DFT results

Within optB86b-vdW, the (11-20) surface of Y2CN2O2 (P-3m1, no. 164) (9.2 Å thick film) is found to have an IP of 4.76 eV. Within DFT (PBEsol), AlIn3S4 (Pm, no. 6) is found to have a cell volume per atom of 22.4 Å³/atom. Within DFT (PBEsol), ScIn2GaN4 (Cm, no. 8) is found to have a cell volume per atom of 11.5 Å³/atom. The (100) surface of Cs2SnCl3Br (I4mm) (5.5 Å film) was studied in HSE06 hybrid DFT, where its theoretical VBM–CBM gap equals 3.69 eV. Within HSE06 hybrid DFT, S substituting for N in HgCoC4N4Se4 (P1) (1 in 8) is found to have a theoretical widest band gap in the vicinity of the Fermi level of 1.579 eV, a theoretical energy of the lowest unoccupied state relative to the highest occupied state of 1.579 eV, a total magnetic moment per cell of 5 Bohr magnetons and a maximum local spin moment of 2.563 Bohr magnetons. The (11-20) surface of La3BiS2 (P-3m1, no. 164) (6.4 Å thick film) was studied in r2SCAN meta-GGA, where its electronic DOS in a window of about ±0.2 eV centered on the Fermi energy equals 0.445 states/eV per atom. Within r2SCAN meta-GGA, the (10-10) surface of Ga3N2P (P31m, no. 157) (10.2 Å thick film) is found to have a surface energy γ of 0.61 J/m^2. The point defect V_Ru[0] in RuNiCu2Al4 (Amm2, no. 38) (calculated in a cell of 32 atoms) was studied in vdW-DF3-opt2, where its electronic DOS in a window of about ±0.4 eV centered on the Fermi energy equals 0.302 states/eV per atom. Within DFT-LDA, the point defect P_Mg in antifluorite magnesium germanide (1 of 16 replaced) (remark: doubtful) is found to have an energy of substitution of 1.83 eV. Within r2SCAN meta-GGA, the (100) surface of Mg2ScSn3 (Cmmm, no. 65) (6.7 Å thick film) (remark: doubtful) is found to have an electronic DOS in a window of about ±0.2 eV centered on the Fermi energy of 0.595 states/eV per atom. Within HISS, the point defect V_Ca[0] (11-fold site) in Ca2PtGe2 (C2/m, no. 12) (calculated in a cell of 30 atoms) is found to have an electronic DOS in a window of about ±0.4 eV centered on the Fermi energy of 0.353 states/eV per atom. Within HSE06 hybrid DFT, HgZn2O3 (Fdd2, no. 43) (remark: doubtful) is found to have a theoretical widest band gap in the vicinity of the Fermi level of 0.927 eV. YPd5Te (P4/mmm, no. 123) was studied in r2SCAN+SOC, where its electronic DOS in a window of about ±0.4 eV centered on the Fermi energy equals 0.351 states/eV per atom. Within HSE06 hybrid DFT, the (100) surface of EuPtGe3 (I4mm, no. 107) (6.7 Å thick film) is found to have a work function Φ of 4.14 eV. A neutral Y vacancy (site 3 of 3) in Y5HfN6 (C2/m) (36-atom cell) was studied in r2SCAN meta-GGA, where its electronic DOS in a window of about ±0.4 eV centered on the Fermi energy equals 0.022 states/eV per atom. The point defect Sn_Mg (next to 3 Ag, 4 Au, 6 Mg and 1 Rh) in Mg4RhAu2Ag (R-3m, no. 166) (1 of 16 replaced) was studied in rev-vdW-DF2 (remark: doubtful: it includes the strain energy of another functional's geometry), where its energy of substitution equals 0.91 eV.